First-principles data

Compound; Case; Method; Remark; Transition level above valence band (0/-1) [eV]; Transition level below conduction band (0/-1) [eV]
elemental silicon-I; C at a substitutional site neighboring C at a substitutional site, spin-polarized, total moment 0 μB at charge state 0 and 1 μB at charge state -1; DD-r2SCAN; "the spin is unsure; may be a broken-symmetry spin state; the pair isn't bound at some charges"; 0.56; 0.59